clean GaN(10-10), strained by −3.0% in its plane, neutral Mg atom on Ga's site, 1.24 nm² cell / r2SCAN+rVV10 (remark: this method missed its lab check) / surface segregation energy referenced to layer 6, negative if favored -1.22 eV / segregation energy from the 6th to the 2nd atomic layer, negative if favorable 0.01 eV / ΔE_seg from layer 6 to layer 3, negative when the atom prefers layer 3 -0.33 eV / energy of the atom in the fourth layer relative to the sixth layer -0.05 eV
H-covered Si(110), neutral Al atom on Si's site, 1.25 nm² cell / r2SCAN+rVV10 (remark: this method missed its lab check) / segregation energy from the sixth atomic layer to the top atomic layer (negative if favourable) 0.24 eV / segregation energy from the sixth atomic layer to the second atomic layer (negative if favourable) 0.04 eV / segregation energy from the sixth atomic layer to the third atomic layer (negative if favourable) 0.02 eV / segregation energy from the sixth atomic layer to the fourth atomic layer (negative if favourable) -0.01 eV / segregation energy from the sixth atomic layer to the top atomic layer, with that site's H gone to the gas as ½ H2 (negative if favourable) -0.08 eV
clean GaN(10-10) surface, neutral Y atom on Ga's site, A = 1.32 nm² per surface cell / ωB97M-V//r2SCAN+rVV10 (remark: r2SCAN+rVV10 missed its lab check) / surface segregation energy referenced to layer 6, negative if favored -1.60 eV / segregation energy from the 6th to the 2nd atomic layer, negative if favorable -0.26 eV / ΔE_seg from layer 6 to layer 3, negative when the atom prefers layer 3 -0.31 eV / energy of the atom in the fourth layer relative to the sixth layer -0.04 eV
clean InP(110), neutral Zn atom on In's site, 1.47 nm² cell / RPBE//r2SCAN+rVV10 (remark: r2SCAN+rVV10 missed its lab check; may include the trapping of the dopant's carrier) / surface segregation energy referenced to layer 6, negative if favored -0.06 eV / segregation energy from the 6th to the 2nd atomic layer, negative if favorable 0.18 eV / ΔE_seg from layer 6 to layer 3, negative when the atom prefers layer 3 0.01 eV / energy of the atom in the fourth layer relative to the sixth layer 0.00 eV
clean (10-10) surface of GaN strained in-plane by −3.0%, neutral Al atom on Ga's site, A = 1.24 nm² per surface cell / r2SCAN+rVV10 (remark: this method missed its lab check) / surface segregation energy referenced to layer 6, negative if favored 0.36 eV / segregation energy from the 6th to the 2nd atomic layer, negative if favorable -0.07 eV / ΔE_seg from layer 6 to layer 3, negative when the atom prefers layer 3 0.03 eV / energy of the atom in the fourth layer relative to the sixth layer 0.01 eV
hydrogen-passivated silicon (110) surface, neutral S atom on Si's site, A = 1.25 nm² per surface cell / RPBE//r2SCAN+rVV10 (remark: r2SCAN+rVV10 missed its lab check; includes a rearrangement of the surface) / surface segregation energy referenced to layer 6, negative if favored -0.50 eV
H-covered Si(110), neutral N atom on Si's site, 1.25 nm² cell / RPBE//r2SCAN+rVV10 (remark: r2SCAN+rVV10 missed its lab check; includes a rearrangement of the surface) / surface segregation energy referenced to layer 6, negative if favored -1.09 eV / segregation energy from the 6th to the 2nd atomic layer, negative if favorable -0.32 eV / ΔE_seg from layer 6 to layer 3, negative when the atom prefers layer 3 0.02 eV / energy of the atom in the fourth layer relative to the sixth layer -0.01 eV
hydrogen-passivated germanium (110) surface, neutral B atom on Ge's site, A = 1.36 nm² per surface cell / RPBE//r2SCAN+rVV10 (remark: r2SCAN+rVV10 missed its lab check) / surface segregation energy referenced to layer 6, negative if favored -0.44 eV / segregation energy from the 6th to the 2nd atomic layer, negative if favorable -0.03 eV / ΔE_seg from layer 6 to layer 3, negative when the atom prefers layer 3 0.00 eV / energy of the atom in the fourth layer relative to the sixth layer -0.01 eV / segregation energy from the sixth atomic layer to the top atomic layer, with that site's H gone to the gas as ½ H2 (negative if favourable) 0.35 eV
chlorine-passivated germanium (110) surface, neutral Si atom on Ge's site, A = 1.36 nm² per surface cell / ωB97M-V//r2SCAN+rVV10 (remark: r2SCAN+rVV10 missed its lab check; includes the strain of a crowded layer) / surface segregation energy referenced to layer 6, negative if favored -0.48 eV / segregation energy from the 6th to the 2nd atomic layer, negative if favorable -0.07 eV / ΔE_seg from layer 6 to layer 3, negative when the atom prefers layer 3 -0.01 eV / energy of the atom in the fourth layer relative to the sixth layer 0.00 eV
Cl-covered Si(110), neutral Ga atom on Si's site, 1.25 nm² cell / rev-vdW-DF2//r2SCAN+rVV10 (remark: r2SCAN+rVV10 missed its lab check; includes the strain of a crowded layer) / surface segregation energy referenced to layer 6, negative if favored 0.07 eV / segregation energy from the 6th to the 2nd atomic layer, negative if favorable -0.01 eV / ΔE_seg from layer 6 to layer 3, negative when the atom prefers layer 3 -0.05 eV / energy of the atom in the fourth layer relative to the sixth layer -0.06 eV / segregation energy from the sixth atomic layer to the top atomic layer, with that site's Cl gone to the gas as ½ Cl2 (negative if favourable) 0.98 eV